Within DFT (PBE), a neutral Al vacancy (site 1 of 2) in Al2TaNbO8 (Cm) (36-atom cell, from the pure elements) (remark: doubtful: it includes the strain energy of another functional's geometry) is found to have a defect formation enthalpy ΔH_f of 12.73 eV.